Calculations on the (110) surface of HfSnS3Se (Imm2) (10.4 Å film) with HSE06 yield a computed band gap of 1.72 eV.

With HSE06, we obtain for the (100) surface of Ir3RhAl4 (I4/mmm) (8.4 Å film) a computed band gap of 0.00 eV.

Calculations on the (110) surface of RuPdGa2 (Fm-3m) (10.7 Å film) with PBEsol yield a computed band gap of 0.00 eV.

With r²SCAN, we obtain for a (110) film of Al1 Co2 Ru1 (about 8 Å thick) a computed band gap of 0.00 eV.

With vdW-DF-cx, we obtain for Au5Ga2Pb2 (C2/m) a computed band gap of 0.00 eV.

Calculations on the (100) surface of Cu1 Rh1 Sc1 Si2 (I-4m2) (5.7 Å film) with HISS yield a computed band gap of 0.00 eV.

Calculations on the (10-10) surface of Al4 Ge2 La1 Ni1 (R-3m) (4.7 Å film) with HSE06 yield a computed band gap of 0.00 eV.

With HSE06, we obtain for the (100) surface of Nb1 Ta3 V1 (C2/m) (19.8 Å film) a computed band gap of 0.00 eV.

With rev-vdW-DF2, we obtain for the (001) surface of Nb2 Pt3 (Immm) (7.1 Å film) a computed band gap of 0.00 eV.

Calculations on the (100) surface of Ga5 Mn2 (P4/mbm) (4.3 Å film) with HSE06 yield a computed band gap of 0.00 eV.

Calculations on the (110) surface of Mg1 Rh2 W1 (P4/mmm) (6.1 Å film) with HISS yield a computed band gap of 0.00 eV.

With PBEsol, we obtain for the (001) surface of LaZn2In (Pmma) (7.7 Å film) a computed band gap of 0.00 eV.

Calculations on the (010) surface of NbW4Mo2 (Fmm2) (8.9 Å film) with HISS yield a computed band gap of 0.00 eV.

With r²SCAN, we obtain for a (010) film of Ga2 Hg1 Se2 (about 9 Å thick ({11-20} on the underlying hexagonal axes), with S for the outermost Se) a computed band gap of 1.22 eV.

Calculations on the (010) surface of Ag1 Au1 Bi1 Se3 (P2_1/m) (8.2 Å film) with vdW-DF yield a computed band gap of 0.79 eV.

With revPBE0, we obtain for Ag2 Cd1 Ge1 S3 Te1 (P1) a computed band gap of 2.38 eV.

Calculations on Ba1 Hf1 Se3 (Cmcm) with HISS yield a computed band gap of 1.28 eV.

With PBEsol, we obtain for the (110) surface of Mg3PdAu (Cmcm) (9.0 Å film) a computed band gap of 0.00 eV.

With SCAN+rVV10, we obtain for Ag1 Cu2 Mg1 (I4/mmm) a computed band gap of 0.00 eV.

Calculations on Pt5 V1 Zn3 (Imm2) with WC yield a computed band gap of 0.00 eV.

Calculations on the (100) surface of Ba2 Cu1 O3 (Immm) (7.5 Å film) with HSE06 yield a computed band gap of 0.00 eV.

With optB88-vdW, we obtain for the (100) surface of Ag1 Ge2 Ir1 (Pmn2_1) (7.4 Å film) a computed band gap of 0.00 eV.

Calculations on C1 Si3 Sn4 (Cm) with HSE06 yield a computed band gap of 0.00 eV.

Calculations on a (111) film of Fe1 Ga6 Y2 (about 15 Å thick (on the ordered crystal's own axes), with Al for the outermost Ga) with SOGGA yield a computed band gap of 0.00 eV.

With PBEsol, we obtain for Ga2 Hf1 Ti3 (Pmc2_1) a computed band gap of 0.00 eV.

With r²SCAN, we obtain for Sr3CaIr2Rh6 (R3m) a computed band gap of 0.00 eV.

Calculations on SrRuSi3 (I4mm) with HSE06 yield a computed band gap of 0.00 eV.

With PBEsol, we obtain for the (10-10) surface of MnNi3Ga2 (P-3m1) (3.5 Å film) a computed band gap of 0.00 eV.

With HSE06, we obtain for Ag4 Au3 Sn2 (C2/m) a computed band gap of 0.00 eV.

Calculations on the (100) surface of C5 Nb2 Ti3 (C2/m) (13.3 Å film) with HSE06 yield a computed band gap of 0.00 eV.

With HISS, we obtain for the (110) surface of rutile MoO2 (P42/mnm) (13.9 Å film) a computed band gap of 0.00 eV.

With PBEsol, we obtain for the (010) surface of Ba1 Cu2 P4 (Fddd) (5.0 Å film) (remark: doubtful: the gap is so narrow that the bands may be crossed or inverted) a computed band gap of 0.12 eV.